{"compound": "Na single atom on pristine 1T-phase TiS2 monolayer, free-standing", "method": "HSE06+rVV10 on r2SCAN+rVV10 geometries", "remark": "the same calculation in r2SCAN+rVV10 missed its lab check", "binding energy (at its deepest site, against the free atom, positive if bound) [eV]": 2.78, "energy relative to the free atom (at the transition state for passing through) [eV]": 1.56}
{"compound": "α-cristobalite SiO2(101) with 4.9 single silanols per nm²", "system": "surface O atom (bonded to Si, and to Hf of the adsorbate; 0.4 Å below the adsorbate-free surface's top heavy atom) beside the adsorbed product of the step O-Hf(OiPr)3* + H2O → O-Hf(OH)(OiPr)2* + iPrOH (earlier: Hf(OiPr)4 monomer binds at O-H and loses OiPr as iPrOH), coverage 0.61 per nm²", "method": "PBEsol ΔSCF on r2SCAN+rVV10 geometries", "remark": "its lab check passed, but had no case like this; the product may have lower forms", "core-level O 1s binding energy (from the vacuum level of the adsorbate-free surface, calibrated to one measured line) [eV]": 536.99, "core-level O 1s binding-energy shift (relative to the substrate's own line) [eV]": -0.95}